compound; symmetry; method; remark; energy of mixing from LaPo and YPo in the Fm-3m structure [meV/atom]
cubic La₃Po₄Y; No. 221; r2SCAN; doubtful: the cell and its end members may not have kept one structure; 19.90